{"formula": "Ti3W", "sg": "P21/m, monoclinic", "xc": "r2SCAN", "mean atomic volume [Å^3/atom]": 16.8}
{"formula": "Li4InRh3O8", "sg": "R-3m, rhombohedral", "xc": "r2SCAN", "mean atomic volume [Å^3/atom]": 9.7}